Calculations on rhombohedral Ba3TeO6 [R-3, no. 148] with r2SCAN (remark: without LO-TO splitting) yield a highest zone-center phonon of 698 cm⁻¹.

With HSE06, we obtain for orthorhombic ZnBe4S5 [Cmc21, no. 36] a volume of 15.3 Å³ per atom.

Calculations on tetragonal CsAlH4 [I41/amd, no. 141] with r2SCAN yield a highest vibration at Γ, without the longitudinal shift of 1822 cm⁻¹.

With r2SCAN, we obtain for wolframite-type GaTaO4 [P2/c] a magnetic moment of 0.00 μB per atom.

With r2SCAN, we obtain for cubic PdSb [Pm-3m, no. 221] a magnetic moment of 0.00 μB per atom.

Calculations on triclinic Rb3(NO2)Br2 [P1, no. 1] with r2SCAN+rVV10 yield a formation energy of -1.49 eV per atom.

With HSE06, we obtain for cubic Sr2Ge [Fm-3m, no. 225] a calculated band gap of 0.76 eV.

With r2SCAN, we obtain for orthorhombic ordered Na0.25Li0.75I [Pca21, no. 29] a least principal strain coefficient in a field along the polar axis of -18.3 pC/N, a largest coupling of a shear thickness vibration of 17.5 %, a largest transverse coefficient e31,f of a clamped film of 0.35 C/m² and a largest harvesting figure e31,f²/ε of 2.3 GPa.

With r2SCAN, we obtain for tetragonal NbBe12 [I4/mmm, no. 139] a density of 2.97 g/cm³, an energy above competing phases of -6 meV/atom, a cohesive energy of 4.16 eV/atom and a states at Fermi level of 0.19 per eV per atom. In experiments on it, the density is 2.881 g/cm³ (X-ray density).

Calculations on KTaMoO6 [R3m] (gap: G0W0, wavelength: 285, thickness: 500) with r2SCAN with independent particles and G0W0's gap, where absorption reaches 1 per μm yield a photon energy at which absorption reaches 1 per μm of 3.01 eV.

Calculations on rhombohedral BeZrO3 [R-3c, no. 167] with HSE06 yield a calculated least direct gap of 6.07 eV.

Calculations on orthorhombic VO2F [Ima2, no. 46] with r2SCAN+rVV10 yield a formation energy of -2.67 eV per atom.

Calculations on La2TeI2 [R-3m] with PBEsol with the coupling to phonons yield a Sommerfeld coefficient γ of 9.05 mJ/(mol K²).

With r2SCAN, we obtain for tetragonal TlFeOF2 [P4/mmm, no. 123] (remark: or more) a density-of-states mass of the electrons of 50.00 mₑ, an electron mass in the lightest direction of 50 mₑ and an electron mass in the heaviest direction of 50 mₑ.

Calculations on KZn(SO4)Cl [P-1] with r2SCAN yield a volume of 20.1 Å³ per atom.

Calculations on rhombohedral BaAg2Zn [R-3m, no. 166] with r2SCAN yield a formation energy of -0.22 eV per atom.

Calculations on tetragonal BaTe3 [P-421m, no. 113] (temperature: 300) with r2SCAN+rVV10 yield a share of the heat-carrying phonons' scattering that is by four-phonon collisions at 300 K by the Boltzmann equation in r2SCAN of 9 % and a free path beyond which half of the heat is carried at 300 K by the Boltzmann equation in r2SCAN of 8.1 nm.

Calculations on rhombohedral LaAgAl4Ge2 [R-3m, no. 166] with r2SCAN yield a formation energy of -0.36 eV per atom.

Calculations on Rb4HgAs2 [R-3m] with r2SCAN yield a density of 3.84 g/cm³, an energy above competing phases of -99 meV/atom and a cohesive energy of 1.86 eV/atom.

With a learned potential, which relaxed it where DFT didn't, we obtain for monoclinic Be2B11C2 [Cm, no. 8] a volume, as a learned potential alone relaxes it of 7.54 Å³ per atom, a formation energy, as a learned potential alone relaxes it of 0.018 eV per atom and an energy above rivals, as a learned potential alone relaxes it of 185 meV per atom.

With r2SCAN, we obtain for tetragonal LiBaPb3 [I4mm, no. 107] a formation energy of -0.49 eV per atom.

Calculations on monoclinic PtSc6Cl10 [C2/m, no. 12] with HSE06 yield a calculated band gap of 0.00 eV.

With r2SCAN, we obtain for TiSi2 [I4/mmm] a magnetic moment of 0.00 μB per atom.

Calculations on trigonal Lu2NBr2 [P-3m1, no. 164] with rev-vdW-DF2 yield a volume of 20.8 Å³ per atom.

Calculations on orthorhombic Rb3LuGe3O9 [P212121, no. 19] with r2SCAN yield a magnetic moment of 0.00 μB per atom.

Calculations on KAuSe [Cmcm] with HSE06 yield an electronic permittivity of 4.24, a lowest optical vibration at Γ of 18 cm⁻¹ and a highest vibration at Γ, with the longitudinal shift of 241 cm⁻¹.

Calculations on pyrochlore Sc2Ge2O7 with r2SCAN yield a density-of-states mass of the electrons of 7.07 mₑ, an electron mass in the lightest direction of 2.39 mₑ, an electron mass in the heaviest direction of 2.39 mₑ, an electrons' distance to the next band at their edge of 0.14 eV, a density-of-states mass of the holes of 10.66 mₑ and a hole mass in the lightest direction of 2.32 mₑ.

With r2SCAN, we obtain for tetragonal Pt2Zn [I4/mmm, no. 139] a phonon-limited resistivity at 300 K along the best direction of 3.53 μΩ cm, a ratio of the highest to the lowest resistivity by direction of 1.89, a phonon-limited resistivity at 77 K by Ziman's formula in r2SCAN of 0.82 μΩ cm, a rise of the phonon-limited resistivity with temperature at 300 K in r2SCAN of 0.348 % per K, a Drude lifetime of the electrons at 300 K in r2SCAN of 20.1 fs and a plasma energy in r2SCAN of 7.62 eV.

Calculations on monoclinic Al3PS3 [Cm, no. 8] with optB86b-vdW yield a density of 2.32 g/cm³ and an energy above competing phases of 44 meV/atom.

Calculations on Ca3Ag3Sb2P [P-62m] with PET-OMAD, Reuss's bound at 300 K (on a structure that the potential relaxed and DFT didn't) yield a Reuss bulk modulus at 300 K by a learned potential of 53 GPa.

Calculations on orthorhombic LuSeF [Pmmn, no. 59] with r2SCAN+D4 yield a lowest optical vibration at Γ of 56 cm⁻¹ and a highest vibration at Γ, with the longitudinal shift of 435 cm⁻¹.

Calculations on orthorhombic Sr6HgRe12O48 [P222, no. 16] with r2SCAN yield a magnetic moment of 0.00 μB per atom.